We ran GGA-PBE on MgZn3O4 (P3m1) (-0.75% biaxial strain in the (10-10) plane) and found that its mean electron mass is 0.20 electron masses.